First-principles data

compound, system, functional, remark, result
a single Os adatom on bare β-Si3N4(0001), -, transition-state theory on r2SCAN+rVV10, "this method missed its lab check on barriers; the surface is metastable, as it has a lower form", adatom hop rate per path along the easy diffusion direction at 25 °C 9.9e-38 s⁻¹; adatom hop rate per path along the easy diffusion direction at 100 °C 9.6e-28 s⁻¹; adatom hop rate per path along the easy diffusion direction at 250 °C 2.3e-16 s⁻¹; adatom hop rate per path along the easy diffusion direction at 400 °C 4.8e-10 s⁻¹
interstitial O near the a-ZrO2/a-Al2O3 interface, "depth 2.7 Å in a-Al2O3 from interface 1, q = +2: 1 Al and 1 O neighbours, q = -2: 2 Al and 1 Zr neighbours", hybrid DFT (HSE06), one site in one model, "net spin magnetic moment in charge state +2 0.00 Bohr magnetons; distance from the O atom to its nearest bonded neighbour, O, charge state +2 1.437 angstrom; intrinsic atomic orbital charge, O atom, q = +2 -0.44 e"
"layered hexagonal AlN co-doped with 16.7 cat% Ca and 16.7 cat% Ti, held flat", "epitaxial constraint: wurtzite-phase (0001), biaxial strain -1%, single quasirandom configuration, Al32Ca8Ti8N48", HSE06 on r2SCAN+rVV10 geometries, this method missed its lab check, calculated energy gap (counting any defect levels) 1.62 eV
clean Ge(001)-(2×1) apart from the reaction site, "reaction GeH3* → GeH2* + H* (decomposition of an adsorbed fragment; the group's H moves to a surface Ge atom that is three or more bonds from its site) at the two atoms of one dimer (Ge-GeH3 and Sn-H), slab model with a 2.56 nm² lateral cell", rev-vdW-DF2//r2SCAN+rVV10, not checked against measurements, "reaction energy ΔE 0.52 eV; energy of reaction to the product, lowest-energy site found -0.22 eV"